First-principles data

Fe4As3PSe4 (P1, No. 1) (P1 order with 40% unlike pairs) was studied in PBEsol, where its energy measured from that of the P1 ordering with an unlike-pair fraction of 50% equals -0.709 meV/atom. BaAu2SiS3Se (C2, No. 5) (C2 order with 40% unlike pairs) was studied in BEEF-vdW (remark: doubtful: it includes the strain energy of another functional's geometry), where its energy measured from that of the P1 ordering with an unlike-pair fraction of 50% equals -0.800 meV/atom.